{"formula": "Sn₂CdAg₂Au₄", "sg": "Cm", "xc": "r2SCAN", "mean distance from Cd to its 11 nearest neighbours [Å]": 3.001, "mean distance from Sn to its 11 nearest neighbours [Å]": 3.023}